First-principles data

Compound; Space group; Case; Theory; Remark; Result
monoclinic hafnium(IV) oxide; -; (Lu_Hf–Ti_Hf) defect complex, charge -1, atom: Ti with 7 O at 1.83 to 2.41 Å, part of the defect; r²SCAN ΔSCF; such values missed their lab check, which had only other elements; "Ti 2p core-level binding energy shift relative to substitutional Ti on the Hf site in charge state 0 -0.30 eV; initial-state term of ΔE_B(Ti 2p) (reference: Ti on the Hf site, defect charge 0) -0.37 eV; final-state screening term in ΔE_B(Ti 2p) relative to Ti_Hf(q = 0) 0.07 eV"
diamond-cubic germanium; -; (In_Ge–Vac_Ge) defect complex, at the measured lattice, charge -2, spin 1/2, about C2h symmetry, nucleus: Ge with 4 Ge at 2.45 to 2.48 Å, 4.16 Å from the atom with the most spin, mean of 4 alike; DFT-HSE06; "probably depends on the cell's size; sensitive to the k-mesh; the isotropic part lacks core polarization"; "principal HFCC A(⁷³Ge), smallest in magnitude -1.36 MHz; germanium-73 hyperfine tensor eigenvalue with the middle absolute value -1.41 MHz; largest-magnitude principal value of the ⁷³Ge hyperfine tensor -3.61 MHz"
transition structure of aqueous-phase In-N bond cleavage in In(NH2)2(NH3)-NHIn(NH2)2(NH3), a cluster representing InN, by OH⁻; -; "3 further explicit waters, etchant at 1 mol/L, hydrolysis; at this point: In-N breaks"; B3LYP-D4/C-PCM; -; "In–N distance to the leaving group 3.014 Å; absolute value of the imaginary frequency 122 cm^-1"
perovskite SrZrO3 with 1 Mg and 2 Nb both substituting for Zr per 8 formula units; -; lowest-energy configuration found, zero stress, space group P-1, pseudocubic axes with a ≤ b ≤ c; DFT (LDA); the same calculation in r2SCAN+rVV10 missed its lab check; "polar soft-mode frequency ω_SM along a 91 cm^-1; soft-mode frequency ω_s in the b direction 80 cm^-1; soft phonon frequency for polarization along c 163 cm^-1; fractional soft-mode contribution to ε_ion along a 0.14; Δε_soft/ε_ion along b 0.14; soft-mode share of the c-axis lattice permittivity 0.20"
Si(100)-(2×1), with one OH and one H on each dimer, and every OH on the same side of the row; -; "Cl atom (bonded to Sn; Cl-Sn 2.33 Å; one of 3 alike) of intact adsorbed SnCl4, coverage 0.85 per nm²"; PBEsol ΔSCF on r²SCAN+rVV10 geometries; "its lab check passed, but had no case like this; the surface is metastable, as it has a lower form; at best metastable, as a reacted form is lower; less sure, as electrons probably drifted into a level that the hole pulls down"; Cl 2p3/2 binding energy (referenced to the vacuum level of the adsorbate-free surface, calibrated to one measured line) 203.80 eV
surface reaction MoCl4* + Si* → MoCl3* + SiCl* on tetragonal MoSi2(110) with a mixed Mo/Si surface termination; -; -; r²SCAN+rVV10//rev-vdW-DF2; the same calculation in rev-vdW-DF2 missed its lab check; transition-state energy relative to the separately adsorbed reactants 1.27 eV
reaction Al(iPr-amd)I* → AlI* + iPr-amd* on Al-terminated Ni2Al3(10-11); -; iPr-amd: N,N'-diisopropylacetamidinate; r²SCAN+rVV10//rev-vdW-DF2; the same calculation in rev-vdW-DF2 missed its lab check; forward barrier E_a,fwd, referenced to the adsorbed reactant 1.70 eV
O vacancy with added 2 H near the interface of SiO2 on the polar faces of 4H-SiC; -; 3.1 Å into the a-SiO2 from interface 1, (0001) Si face of 4H-SiC in contact with SiO2; HISS; "one site in one model; its depth differs with its charge; the same calculation in HSE06 missed its lab check"; E_t − E_v (+2/0), 4H-SiC 1.05 eV
nitrogen-doped t-HfO2 (P42/nmc), anion-site dopant fraction 3.12%, compensating oxygen-vacancy fraction 1.56% of O sites; -; epitaxially matched to polar-phase (001) at 0% in-plane biaxial strain, oriented to minimize its own energy, Hf32O61N2 cell; r²SCAN+rVV10; the tetragonal cell is distorted, and is tetragonal only on average; "mean net Bader charge of Hf 2.72 e; mean net Bader charge of O -1.37 e; mean net Bader charge of N -1.79 e"
amorphous gallium zinc oxide with an atomic Ga:Zn ratio of 1:2; -; "O atom (bonded to 1 Ga and 2 Zn; 3.50 Å from the defect) at an O vacancy holding one H (charge -1; as H on metal; the missing O was bonded to 3 Ga; nearest metals Ga at 1.5 Å, Ga at 1.9 Å, Ga at 2.0 Å, Zn at 2.5 Å and Zn at 3.4 Å)"; DFT-r2SCAN; "not checked against measurements; a learned potential made the glass; it may ionize in a larger cell; metals trap two of the electrons, and in HSE06 such forms are almost never as stable as charge +1; without the cell's charged background, about 0.2 eV higher per unit of positive charge; with the core hole its sign may differ"; "initial-state O 1s core-level shift (CLS) from the mean O binding energy in the defect-free film -0.21 eV; initial-state ΔBE(O 1s) vs. the same atom without the defect -0.09 eV"
amorphous indium zinc oxide with an atomic In:Zn ratio of 2:1; -; "O atom (of a hydroxyl; neighbours Zn at 1.99 Å (which has 4 O), In at 2.15 Å (5 O), Zn at 2.32 Å (5 O); H at 0.987 Å; 0.99 Å from the defect) at interstitial H (charge +1; as a hydroxyl; nearest metals Zn at 2.3 Å, Zn at 2.4 Å, In at 2.7 Å, Zn at 2.9 Å and In at 2.9 Å), 1 eV line broadening, absolute energy scale set by the measured peak of ZnO"; r²SCAN with half a core hole; "such values missed their lab check; a learned potential made the glass"; "O K-edge XANES onset energy at σ = 0.25 Mb 533.36 eV; E_centroid (O K-edge XAS, 528–548 eV) 539.93 eV; position of the 1st of 2 absorption peaks at the O K edge 535.8 eV; E_peak (O K-edge XAS, 2nd of 2 peaks) 540.3 eV"
La-substituted Pbca Hf0.5Zr0.5O2 (antipolar orthorhombic), La/(all cations) = 12.5%, compensating O vacancy site fraction = 3.12%; -; polar-phase (111) in-plane lattice, ε_∥ = 0%, this phase in its lowest-energy epitaxial orientation, single quasirandom Hf14Zr14La4O62 supercell; DFT-r2SCAN; not checked against measurements; "pseudocubic short-axis length 5.095 Å; median of the three pseudocubic lattice parameters 5.186 Å; longest pseudocubic lattice parameter 5.303 Å"
zirconium(IV) carbide; Fm-3m, #225; Re_Zr, element-rich limits at μ_i = μ_i(pure element) or where a vacancy formation energy reaches zero, other compounds neglected; RPBE on r²SCAN geometries; not checked against measurements; "solution energy of Re under Zr-rich conditions, relative to bulk Re 2.00 eV; solution energy of Re under C-rich conditions, relative to bulk Re 1.12 eV"
interstitially dissolved N in the subsurface region of TiSi(210) terminated by Si and Ti; -; axes b < c < a, 1.0 N atoms/nm², most stable site 2.15 to 4.3 Å deep; rev-vdW-DF2; -; "N vibrational frequency (lowest of three modes, frozen lattice) 256 cm^-1; frequency ν of the second stiffest of the three localized N modes with the host held fixed 383 cm^-1; highest of the three N normal-mode frequencies in a rigid host 646 cm^-1"
WC; P-6m2; randomly placed Ru atoms on W sites, 2.9 per 100 lattice sites, or 6% of the W sites; DFT-PBEsol; -; "r.m.s. atomic displacement √⟨u²⟩ relative to the lattice sites 0.01 Å; maximum principal strain across cells, referenced to the volume-matched perfect crystal, with an uncertainty of up to 2 percentage points 0.1 %"
bcc Mo Σ11 (332)[1-10] symmetric tilt grain boundary containing Sb; -; Γ = 1/0.93 atoms/nm²; DFT-r2SCAN; only its sign was checked against measurements; "Rice-Wang embrittlement energy per solute atom, signed negative for embrittlers and positive for cohesion enhancers, solute not redistributed after cleavage -1.68 eV; segregation-induced change in ideal work of fracture per unit area, solute staying at its as-cleaved site -0.29 J m-2"
amorphous 5:1:3 indium-gallium-zinc oxide; -; "O atom (bonded to 2 In and 2 Zn; 3.34 Å from the defect) at an O vacancy holding two H (charge 0; as two H on metals; the missing O was bonded to 2 In and 2 Zn; nearest metals In at 2.1 Å, Zn at 2.3 Å, In at 2.4 Å, Zn at 2.6 Å and Zn at 3.7 Å)"; HSE06 on r²SCAN geometries; "such values missed their lab check; a learned potential made the glass"; ¹⁷O NMR quadrupolar coupling parameter C_Q 2.66 MHz
single Zn adatom at a type-A step edge (square microfacet) of Ag(111); -; -; transition-state theory on r²SCAN+rVV10; "this method missed its lab check on barriers; a lower route may have been missed"; "hopping rate per path for step descent at 25 °C 1.8e+09 s⁻¹; hopping rate per path for step descent at 100 °C 7.4e+09 s⁻¹; hopping rate per path for step descent at 250 °C 3.7e+10 s⁻¹; hopping rate per path for step descent at 400 °C 9.1e+10 s⁻¹"
gas-phase dissociative electron attachment e⁻ + BMe2(Me-amd) → BMe(Me-amd) + CH3⁻; -; Me-amd: N,N'-dimethylacetamidinato; B2GP-PLYP-D3(BJ)//ωB97X-D3(BJ); not checked against measurements; thermodynamic energy threshold E_thr at 0 K 3.42 eV
HfO2/SiO2 bilayer on (001)-oriented Si0.75Ge0.25 epitaxially strained to the Si lattice; -; "Si atom (bonded to 1 H at 1.48 Å, 2 Si at 2.32 to 2.33 Å and 1 Ge at 2.38 Å; bonded to the added H; 1.6 Å into the Si0.75Ge0.25 from the Si0.75Ge0.25/SiO2 interface at the channel's upper face) at a Si vacancy with added 2 H (charge -1; spin moment 1 μB; 2.5 Å into the Si0.75Ge0.25 from the Si0.75Ge0.25/SiO2 interface at the channel's upper face) in a stack"; PBEsol ΔSCF on HSE06 geometries; "atoms' shifts narrowly missed their lab check; one small model of the interface; the alloy is an ordered stand-in; the mean of any spin-split line; the frozen core made Si's shifts 12% too large in test molecules"; Si 2p core-level shift (CLS) referenced to the same atom in the defect-free cell -0.30 eV
(Li, Ta)-codoped w-GaN with Li on 4.17% and Ta on 4.17% of cation sites; -; zero stress, one Ga44Li2Ta2N48 SQS supercell, coherent switching path through the planar layered-hexagonal structure; DFT-r2SCAN; "the same calculation in r2SCAN+rVV10 missed its lab check; real films switch at far lower fields"; "forward intrinsic coercive field (maximum-slope estimate from the switching path) 33.0 MV/cm; theoretical intrinsic coercivity from the steepest slope of the polarization-reversal path, backward 31.4 MV/cm"
platinum; Fm-3m, #225; A-type step on the (111) surface, obtained from the unreconstructed stepped (335) surface with single-layer steps and 8.8 Å terraces; RPBE on rescaled PBEsol geometries; the same calculation in r2SCAN+rVV10 missed its lab check; "E_step per period along the step 266 meV; step energy per unit length 94.2 meV/Å"
the reaction tmeda* → CH3N(CH3)CH2CHN(CH3)CH3* + H* on Co/Si-terminated CoSi2(110); -; tmeda: tetramethylethylenediamine; optB88-vdW//rev-vdW-DF2; not checked against measurements; reaction energy for separately adsorbed reactants and products -0.26 eV
molybdenum monocarbide; P-6m2, #187; Be in solid solution, element-rich limits at μ_i = μ_i(pure element) or where a vacancy formation energy reaches zero, other compounds neglected; optB86b-vdW on r²SCAN geometries; not checked against measurements; "equilibrium E_a for interstitial diffusion from the ground-state site, Mo-rich 4.39 eV; equilibrium E_a for interstitial diffusion from the ground-state site, C-rich 4.39 eV"